Computed values

| compound | symmetry | theory | remark | total magnetic moment per atom [μ_B/atom] |
|---|---|---|---|---|
| tetragonal LiSrB2 | I4/mmm | r2SCAN+rVV10 | - | 0.0 |
| cubic RhP2 | Pa-3 | optB86b-vdW | - | 0.0 |
| orthorhombic Be2ZnPo3 | Fdd2 | r²SCAN | - | 0.0 |
| MnFeNi2B4 | Pm | r²SCAN | - | 0.0 |
| tetragonal SrRhAl4Si2 | P4/mmm | r²SCAN | - | 0.0 |
| Mg2Fe3Si3N8 | P1 | r²SCAN | - | 0.2 |
| trigonal Mg17HgSi9 | P31m | r²SCAN | - | 0.0 |
| orthorhombic IrTeSe | Pnma | r²SCAN | - | 0.0 |
| monoclinic Cs2Ni2O3 | C2/m | HSE06 | - | 0.0 |
| Mg(BF4)2 | P-3m1 | r²SCAN | - | 0.0 |
| monoclinic CaMnSiS4 | C2/c | r²SCAN | - | 0.0 |
| tetragonal MgBeC | P4/nmm | r2SCAN+rVV10 | - | 0.0 |
| tetragonal TiCu2H3 | P4/nmm | r²SCAN | - | 0.0 |
| triclinic Cu2TiVMo2O12 | P1 | r²SCAN | - | 0.1 |
| LiGeS | P-3m1 | r²SCAN | - | 0.0 |
| rhombohedral Ta2Tl2CS2 | R-3m | vdW-DF3-opt2 | - | 0.0 |
| zeta-V2O5 | C2/m | r²SCAN | - | 0.0 |
| tetragonal Hf6Fe16Ga7 | I4/mmm | r²SCAN | the magnetic order is undecided | 0.0 |
| tetragonal ordered BeSe0.25S0.75 | I-42m | HSE06 | - | 0.0 |
| Ge2Si5As | P-3m1 | r2SCAN+D4 | - | 0.0 |
| monoclinic Cs3CuSiSe4 | Cm | r²SCAN | - | 0.0 |
| trigonal W2Re6B | P-3m1 | r²SCAN | - | 0.0 |
| monoclinic UWO6 | P2_1 | r2SCAN+U | - | 0.0 |
| rhombohedral Li2Ti3N4 | R-3m | r²SCAN | - | 0.0 |